Computed values

With LDA, we obtain for tetragonal ZnSr2N2 (space group No. 139) (+2% biaxial strain in the (100) plane) (remark: doubtful) a reciprocal of the direction-averaged inverse hole effective mass of 0.743 m_0.

With PBE, we obtain for rhombohedral AlGaZn3O6 (space group No. 160) (+3% uniaxial strain along [0001]) a reciprocal of the direction-averaged inverse hole effective mass of 1.171 m_0.

Calculations on rhombohedral AgLaO2 (space group No. 166) (on the lattice of LuAgO2) with PBE yield a reciprocal of the direction-averaged inverse hole effective mass of 0.584 m_0.

With PBEsol, we obtain for Ga2Al2AsSb3 (space group R3m) (remark: doubtful: the gap is so narrow that the bands may be inverted) a reciprocal of the direction-averaged inverse hole effective mass of 0.090 m_0.

Calculations on triclinic NbLi4KO5 (space group No. 2) (+3% biaxial strain in the (001) plane, other dimensions held) with PBEsol (remark: doubtful) yield a reciprocal of the direction-averaged inverse hole effective mass of 3.140 m_0.

Calculations on orthorhombic ZnGeN2 (+2% biaxial strain in the (001) plane) with PBE yield a reciprocal of the direction-averaged inverse hole effective mass of 0.376 m_0, a strain energy per atom of 10.05 meV per atom and an avg. in-plane stress (+ = tension) of 6.773 GPa.

With r²SCAN, we obtain for trigonal Ga6PAs5 (space group No. 156) (on the lattice of Al6PAs5) a reciprocal of the direction-averaged inverse hole effective mass of 0.134 m_0.

With PBE, we obtain for GeBi3SbS7 (space group P3m1) a reciprocal of the direction-averaged inverse hole effective mass of 0.435 m_0.

In the lab, unstrained TiO2 (anatase, I41/amd) shows a hole mass of 0.8 m_e. Calculations on bronze-phase TiO2 (-3% uniaxial strain along [010], other dimensions held) with PBEsol (remark: doubtful) yield a reciprocal of the direction-averaged inverse hole effective mass of 3.075 m_0.

With PBE, we obtain for SiGeO4 (space group Pnc2) (remark: doubtful) a reciprocal of the direction-averaged inverse hole effective mass of 0.960 m_0.

Calculations on 1T-HfS2 (+1% uniaxial strain along [1-100]) with GLLB-SC yield a reciprocal of the direction-averaged inverse hole effective mass of 0.740 m_0.

Calculations on ilmenite-type SnZnO3 (+1% biaxial strain in the (0001) plane) with PBEsol yield a reciprocal of the direction-averaged inverse hole effective mass of 2.913 m_0, a strain energy per atom of 2.343 meV per atom and an avg. in-plane stress (+ = tension) of 3.449 GPa.

With rVV10, we obtain for CdNiCl4 (space group C2/m) a reciprocal of the direction-averaged inverse hole effective mass of 1.405 m_0, a VRH shear modulus G of 13.61 GPa, a polycrystalline Young's modulus (Hill) of 35.24 GPa, a largest atomic spin magnetic moment of 1.495 Bohr magnetons and a polycrystalline Poisson's ratio ν (Hill average) of 0.294.

With PBEsol, we obtain for monoclinic NbTaLuLaO8 (space group No. 3) (+2% biaxial strain in the (010) plane, other dimensions held) a reciprocal of the direction-averaged inverse hole effective mass of 2.007 m_0, a strain energy per atom of 11.67 meV per atom and an avg. in-plane stress (+ = tension) of 7.520 GPa.

With PBE+D3(BJ), we obtain for MgCdZn2O4 (space group P3m1) (+1.5% biaxial strain in the (0001) plane) a reciprocal of the direction-averaged inverse hole effective mass of 0.602 m_0.

Calculations on trigonal SnSrCO (space group No. 156) with rev-vdW-DF2 (remark: doubtful: the gap is so narrow that the bands may be inverted) yield a reciprocal of the direction-averaged inverse hole effective mass of 1.429 m_0.